| Crystal | Case | Theory | Remark | NQCC C_Q for ¹⁷O [MHz] |
|---|---|---|---|---|
| non-crystalline InGaZnO4 | O atom (bonded to 1 In, 1 Ga and 2 Zn at 1.90 to 2.21 Å), defect-free, quenched sample 7 | HSE06 on r²SCAN geometries | such values missed their lab check; a learned potential made the glass | 1.82 |